compound  space group  case  measured  method  result
BeZn2CdSe4  #111  at the lattice parameters of BeZn2CdS4  -  r²SCAN  min. optical phonon freq. at Γ (imag. as negative) 38.36 cm⁻¹; mean electronic dielectric constant ε_∞ 6.287; long-wavelength refractive index n_∞ averaged over polarisation directions 2.507; optical anisotropy Δn (n_e − n_o) -0.020
Ca4Ag3AuAs4  #44  -  -  SevenNet-l3i5 (machine-learned potential)  min. optical phonon freq. at Γ (imag. as negative) -51.83 cm⁻¹
zinc-blende ZnS  -  under +2.25% shear between [110] and [001]  unstrained ZnS (sphalerite, F-43m): electronic permittivity 5.2; unstrained ZnS (zincblende, F-43m): refractive index 2.37 (average index)  r²SCAN+D3(BJ)-ATM  min. optical phonon freq. at Γ (imag. as negative) 276.5 cm⁻¹; mean electronic dielectric constant ε_∞ 5.436; long-wavelength refractive index n_∞ averaged over polarisation directions 2.332
PrSeF  #129  at the lattice parameters of PrSF  -  SevenNet-l3i5 (machine-learned potential)  min. optical phonon freq. at Γ (imag. as negative) 84.34 cm⁻¹
Cd4ZnS3Se2  R3m  -  -  Stillinger-Weber (force field)  min. optical phonon freq. at Γ (imag. as negative) 47.79 cm⁻¹
NaCd2InSe2S2  Fmm2  -  -  r²SCAN  min. optical phonon freq. at Γ (imag. as negative) 52.71 cm⁻¹; mean electronic dielectric constant ε_∞ 5.240; long-wavelength refractive index n_∞ averaged over polarisation directions 2.289
Y6InBiO2  #225  +1% [110] uniaxial strain, lateral dimensions fixed  -  PET-OMAD-S (machine-learned potential)  min. optical phonon freq. at Γ (imag. as negative) 80.54 cm⁻¹
RbIn4I5  #87  +2.25% equibiaxial strain in (001)  -  PET-OMAD-S (machine-learned potential)  min. optical phonon freq. at Γ (imag. as negative) 13.68 cm⁻¹
MnNi7  #225  -1.5% equibiaxial strain in (001)  -  MEAM (force field)  min. optical phonon freq. at Γ (imag. as negative) 151.8 cm⁻¹
PdAuAg  #107  -  -  PBEsol  min. optical phonon freq. at Γ (imag. as negative) 93.92 cm⁻¹; phonon-limited in-plane resistivity ρ_ab at 300 K 2.177 μΩ·cm; phonon-induced electrical resistivity in the c direction at 300 K 2.563 μΩ·cm; e-ph coupling constant 0.115; average distance an electron travels between collisions at 300 K 43.92 nm
CaSn2O5  #63  -  -  r²SCAN  min. optical phonon freq. at Γ (imag. as negative) 76.70 cm⁻¹
NiO  P3m1  -  -  rigid-ion Morse (force field)  min. optical phonon freq. at Γ (imag. as negative) 59.31 cm⁻¹